compound & system & theory & remark & shortest Si-Rh distance [Å] & Bader charge of the Si solute [e] & expansion normal to the boundary, relative to the clean one [Å] \\
\hline
Si at the Σ5 (210)[001] symmetric tilt grain boundary in fcc Rh & substituting for Rh, 3.1 solute atoms per nm² & r2SCAN meta-GGA & the solute changed the boundary's structure & 2.36 & 1.01 & -0.21 \\